Computed values

| Crystal | Space group | Case | Method | Result |
|---|---|---|---|---|
| orthorhombic Ga2S3 (gallium sulfide) | Cmc21 | at T = 600 K | r2SCAN+rVV10 | median free path (heat carriers) 17 nm; median speed (heat carriers) 2.6 km/s; median lifetime (heat carriers) 5.5 ps |
| orthorhombic Y2Se2S | Cmcm | - | HSE06 + spin-orbit coupling | undoped conductivity over relaxation time (600 K) 1.4e-05 ×10¹⁸ per Ω m s; undoped conductivity over relaxation time (900 K) 0.0016 ×10¹⁸ per Ω m s |